Calculated properties

Task: estimate the LDA result for the (11-20) face of Cd2SSe (space group P3m1, trigonal) (film thickness 8.4 Å).
Answer: surface formation energy 0.42 J/m^2

Task: estimate the PBE result for the (100) face of Nb2W3Mo2 (space group C2/m, monoclinic) (film thickness 14.8 Å) (remark: doubtful: it includes the strain energy of another functional's geometry).
Answer: surface formation energy 3.09 J/m^2

Q: What does r²SCAN give for the (0001) face of Ga (space group R-3m, rhombohedral) (film thickness 6.1 Å)?
A: The surface formation energy is 0.61 J/m^2.
Measurements on Ga (Cmce) find a mean surface energy of 0.77 J/m² (293 K).

Q: What does EAM (force field) give for the (10-11) face of AgAl4 (space group R-3m, rhombohedral) (film thickness 5.0 Å)?
A: The surface formation energy is 1.07 J/m^2.